First-principles data

bare ZrN(100), ordered monolayer of the amine C4H11N (R-NH2 → RNH2*, R = butyl), 3.82 molecules per nm², 2 per cell by rev-vdW-DF2 (remark: this kind of calculation missed its lab check; such changes were mostly too negative; its size may be too small, as electrons can leak through the layer) → work function shift ΔΦ on coating -0.96 eV
Sc on Hf's site near the interface of amorphous HfO2 on amorphous InGaZn4O7, 0.7 Å into the amorphous HfO2 from interface 1, at a site bonded to 5 O by HISS (remark: one site in one model; a metastable level in HSE06; the same calculation in HSE06 missed its lab check) → 0/-1 trap level above the valence band edge of amorphous InGaZn4O7 1.96 eV
gaseous benzenethiol (PhSH), C atom (bonded to H and 2 C; C-C 1.39 Å; the higher in binding energy of 2 such; one of 2 alike), one molecule in free space by all-electron r2SCAN ΔSCF on r2SCAN+rVV10 geometries → E_B(C 1s) − E_B(C 1s of C bonded to 4 H in gas-phase CH4) -0.49 eV
iridium silicide IrSi (Pnma), vacancy-mediated migration of germanium, substitutional on the Si site, paired with a Si vacancy, b < a < c setting by DFT-r2SCAN (remark: not checked against measurements) → binding energy of the solute–vacancy pair (positive values mean binding) 0.10 eV
Si(100)-(2×1) with Cl-saturated dimers (1 Cl on each dimer Si), one impact of a neutral 25 eV He atom, incident along the surface normal, aim point 0.1 Å from the topmost Si, trajectory 0.75 Å from Cl (1.9 Å above the top) and 0.10 Å from a top Si, T = 0 K, depth measured down from the topmost host atom (negative above) by r2SCAN molecular dynamics (remark: one trajectory, not a mean) → kinetic energy (KE) of the bombarding particle after 13.4 fs 16.99 eV, kinetic energy (KE) of the bombarding particle after 15.9 fs 9.66 eV, kinetic energy (KE) of the bombarding particle after 26.3 fs 10.38 eV, kinetic energy (KE) of the bombarding particle after 29.4 fs 0.61 eV, kinetic energy (KE) of the bombarding particle after 38.7 fs 9.30 eV, kinetic energy (KE) of the bombarding particle after 49.1 fs 7.42 eV
bare (110) face of InP, reaction Ga(C2H5)3(g) → Ga(C2H5)2* + C2H5* (dissociative adsorption; Ga(C2H5)2 goes to the P atom and C2H5 to the In atom) at two bonded surface atoms (bare In and bare P), 1.47 nm² supercell by transition-state theory on r2SCAN+rVV10 (remark: this method missed its lab check on barriers; a higher saddle may lie on the way) → log10(k/s⁻¹) from the adsorbed state at 400 °C 8.9, log10(k/s⁻¹) from the adsorbed state at 550 °C 9.5, log10(k/s⁻¹) from the adsorbed state at 700 °C 9.9
W(CH3)6* → W(CH3)5* + CH3* on tetragonal WSi2(112) (Si-terminated) with 14.5 Si/nm² preadsorbed, surface cell area 1.24 nm² by harmonic transition-state theory on optB88-vdW//rev-vdW-DF2 (remark: the same calculation in rev-vdW-DF2 missed its lab check on clean surfaces' barriers; an adsorbed state may be short-lived; the search may have missed a lower arrangement of the layer; may be too fast, as any rise to the separated fragments isn't counted) → lg(k_fwd/s⁻¹) at 200 °C 6.4, lg(k_fwd/s⁻¹) at 300 °C 7.7, lg(k_fwd/s⁻¹) at 400 °C 8.7
ZnTe (F-43m) with a substitutional iodine concentration of 1.1×10²¹ cm⁻³ (6.25% of the tellurium sublattice), non-SOC calculation, ordered array of charge-neutral dopants, undoped r2SCAN+rVV10 cell parameters by HSE06 on r2SCAN geometries (remark: not checked against measurements; the sampled k-points may miss some valleys) → penetration of the Fermi level into the conduction band of the impurity-free host with as many electrons in a uniform positive background 0.724 eV
NH2 adsorbed on Ir(111) precovered with 2.5 Me-amd per nm², 1.61 nm² cell, Me-amd: N,N'-dimethylacetamidinate by rev-vdW-DF2 → nearest-neighbour N_ads–Ir_surf distance 2.11 Å, intra-adsorbate N–H bond length 1.02 Å
the gas-phase protolysis RuO(NH2)2F2 + NH3 → RuO(NH2)3F + HF by PW6B95-D3(BJ)//ωB97X-D3(BJ) (remark: the same calculation in ωB97M-V missed its lab check on transition metals' reaction enthalpies) → enthalpy of reaction at 298 K 2.7 kJ/mol
Be/Sn co-doped zinc-blende AlN (25% Be and 25% Sn, as fractions of cation sites), fully relaxed Al24Be12Sn12N48 supercell, one special quasi-random structure by DFT (LDA) (remark: not checked against measurements) → cell length a 4.385 Å
clean TiN(100), ordered monolayer of the carboxylic acid C12H25NO2 (R-COOH → RCOO* + ½ H2, R = 11-aminoundecyl) by rev-vdW-DF2 (remark: this kind of calculation missed its lab check) → packing density with the lowest energy per molecule among 3.2, 3.74 and 4.48 4.48 molecules/nm²
clean (-111) facet of monoclinic ZrO2, reaction WF5* → WF4* + F* (further dissociation; following WF6 → WF5* + F*; the grafted W is bonded to two O of the surface), 1.33 nm² surface cell by r2SCAN+rVV10 → R(W-F) in the transition-state geometry, bond broken 2.72 Å, lower bound on ν‡ (imaginary mode, absolute value) 46 cm⁻¹
amorphous SiBCN (hydrogen content 8 at.%, cell composition Si28B24N54C8H10), reaction Si-C + CH3OH → Si-OCH3 + H-C of one molecule with one Si-C bond, attack at the Si of one SiN2C2 unit, 1.81 Å bond taken as typical, leaving C attached to 2 B and 2 Si at 81°, 104° and 132° to this bond by PBE0-D3(BJ) on r2SCAN+rVV10 geometries (remark: the glass is a bond-switching model; this glass's gap and easiest reactions may be those of defects) → calculated band gap at Γ of the host cell before the molecule is added 4.30 eV, calculated Γ-point electronic gap of the cell in the initial state (molecule in place, not yet reacted) 4.29 eV
RuSi (Pm-3m), I trapped at a vacancy of Ru, I next to 8 Si and 6 Ru by DFT-r2SCAN (remark: not checked against measurements; the small cell strains the interstitial, raising its energy) → binding energy of interstitial iodine to the vacancy excluding ZPE (positive for attraction) 4.86 eV, vacancy trapping energy of interstitial iodine with zero-point correction (positive when trapping is favorable) 4.86 eV
HfO2 on In3GaZn2O8 (both amorphous), In atom (bonded to 5 O at 2.09 to 2.25 Å; 2.4 Å from the defect's centre; 0.5 Å into the amorphous In3GaZn2O8 from the interface) at an O vacancy with added 2 H (charge +4; 2.1 Å into the amorphous In3GaZn2O8 from the interface) in a stack by DFT-HSE06 (remark: one small model of the interface; includes a wider rearrangement of the stack; the passivant doesn't stay bonded at the defect) → indium partial atomic charge (IAO scheme, ground state) 1.17 e